DFT results

[PBE] triclinic NbTa5CN2 [P1]: crystallographic density Dx = 14.07 g cm⁻³, mean distance to the closest neighbouring atom = 2.170 Å, lattice constant a = 4.951 Å, cell parameter along the b axis = 5.340 Å, lattice constant c = 5.346 Å, average nearest-neighbor distance around N (CN = 6) = 2.171 Å
[HSE06] GeSSe [P3m1], sheet, 1 layer (remark: doubtful): E_vac − E_VBM = 6.06 eV
[PBE0@PBE] (10-10) 4H-SiC surface [P63mc], hydrogen-terminated film, 10.7 Å thick: calculated band gap = 4.23 eV [experiment: bulk SiC (4H, P63mc): band gap = 3.3 eV (indirect)]
[PBE] Al3N2P [P3m1]: lattice constant a = 3.353 Å, lattice constant c = 16.64 Å
[r2SCAN] monoclinic SnSi11 [C2]: lattice constant a = 12.35 Å, cell parameter along the b axis = 5.531 Å, lattice constant c = 7.819 Å, crystallographic density Dx = 2.801 g cm⁻³, mean distance to the closest neighbouring atom = 2.369 Å, average nearest-neighbor distance around Sn (CN = 4) = 2.550 Å
[PBEsol] (0 1 0) orthorhombic ordered BaSi1.5Ge0.5 surface [Imm2], slab thickness = 9.4 Å: calculated band gap = 0.00 eV
[PBE] monoclinic Al6MoTi [C2/m]: mean density of states in a window of roughly ±0.4 eV centred on EF = 0.318 states/eV per atom
[rev-vdW-DF2] 3R-NbS2, 2D sheet, 1L: vacuum work function = 6.30 eV
[HSE06@PBE] (0 1 0) monoclinic GeSiN2O surface [Cc], slab thickness = 5.6 Å: E_vac − E_VBM = 7.25 eV
[PET-OMAD-S (machine-learned potential)] In2AlGaS2Te2 [C2]: maximum phonon frequency at Γ (simulation cell) = 302.6 cm-1
[r2SCAN] (0 0 1) wolframite-type TaInO4 surface, slab thickness = 7.8 Å: E_vac − E_VBM = 6.87 eV
[PBE] (0 0 1) monoclinic ordered Hf0.5Zr0.5Si surface [P21/c], slab thickness = 12.2 Å: vacuum work function = 3.22 eV
[PBE] LiAuSn [P63/mmc], (11-20) surface, 7.1 Å film: mean density of states in a window of roughly ±0.2 eV centred on EF = 0.453 states/eV per atom
[MACE-MPA-0 (machine-learned potential)] SnSiGe2 [P-4m2], neutral Si-on-Ge antisite, 32-atom cell, from the pure elements: energy of formation = 0.04 eV
[LDA] TaSnSe4 [P2/m], sheet, 1 layer: mean density of states in a window of roughly ±0.2 eV centred on EF = 0.451 states/eV per atom
[HSE06] In2GaN3 [C2/m], under +2.25% of biaxial strain in the (10-10) plane ({211} on the underlying cubic axes): calculated largest gap near EF = 1.535 eV, calculated occupied-unoccupied gap = 1.535 eV
[PBE+D3(BJ)] trigonal PtS2 [P-3m1], 2D sheet, 1L: cleavage energy Ecl = 0.58 J m-2
[PBE] zinc blende GaP [F-43m], Pb-for-Ga substitution, 1 of 16 replaced: substitution energy = 2.34 eV
[PBE+D3(BJ)] monoclinic GeSi2N4 [P21/m]: calculated direct band gap = 4.037 eV
[HSE06] rhombohedral Cs2Rb2PCl [R-3m]: calculated largest gap near EF = 0.468 eV, calculated occupied-unoccupied gap = 0.468 eV
[PBE] (11-20) hexagonal CuCo surface [P-6m2], slab thickness = 4.9 Å: mean density of states in a window of roughly ±0.2 eV centred on EF = 1.025 states/eV per atom, spin polarization near the Fermi level = -68.81 %, highest spin moment of any atom = 1.879 Bohr magnetons
[PBEsol] (0 1 0) orthorhombic SiO2 surface [Pna21], slab thickness = 14.1 Å: electron affinity χ = 4.20 eV [experiment: SiO2 (phase not stated): electron affinity = 0.9 eV]
[HSE06@PBE] (0 0 1) rock salt PbTe surface, slab thickness = 16.1 Å: E_vac − E_VBM = 4.68 eV [experiment: PbTe (Fm-3m): ionisation energy = 4.9 eV (photoemission threshold)]
[rev-vdW-DF2] cubic SnRbCsBr6 [F-43m]: calculated band gap = 1.27 eV
[vdW-DF-cx] tetragonal WGeSi [I4mm], Zn-for-Ge substitution, 1 of 9 replaced: mean density of states in a window of roughly ±0.4 eV centred on EF = 0.241 states/eV per atom
[LDA] SnSSe, sheet: lattice constant a = 3.690 Å, z_max − z_min of the atomic positions = 3.042 Å
[rev-vdW-DF2] (11-20) trigonal Al2GaPAs2 surface [P3m1], slab thickness = 5.9 Å: E_vac − E_VBM = 5.51 eV
[PBEsol] ZnSnO3, (001) film, about 12 Å thick, with Se for the outermost O: vacuum work function = 4.71 eV
[r2SCAN] cubic NiSi2 [Fm-3m], neutral Ni vacancy, 24-atom host supercell: mean density of states in a window of roughly ±0.4 eV centred on EF = 0.251 states/eV per atom
[PET-OMat-S (machine-learned potential)] FeCoB [Ima2]: isotropic shear modulus μ (Hill approximation) = 122.2 GPa, VRH Young's modulus = 313.8 GPa, νH = 0.284, aggregate compressional wave velocity VP = 7.195 km/s, polycrystalline shear wave velocity = 3.949 km/s, ΘD (elastic) = 633.1 K
[PBEsol] eta2-AlCu [C2/m]: lattice constant a = 11.93 Å, cell parameter along the b axis = 4.057 Å, lattice constant c = 6.825 Å, crystallographic density Dx = 5.546 g cm⁻³, mean distance to the closest neighbouring atom = 2.440 Å, conventional unit cell angle β = 124.8 deg [experiment: density = 5.31 g/cm³ (η)]
[PBEsol] Li3PS2Se2 [C2], neutral Li vacancy (site 1 of 2), 32-atom cell: mean outward relaxation of the nearest neighbours around the defect = -0.023 Å, largest displacement of a host atom = 0.632 Å